## gas-phase reaction SiI3OCH3 → SiI2OCH3 + I
a collision-limit estimate on ωB97M-V//PBE0-D3(BJ) with Lindemann falloff results
remark: not checked against measurements
log10 of the upper-bound first-order rate constant (s⁻¹) at 300 °C under 100 Pa of N2: -8.9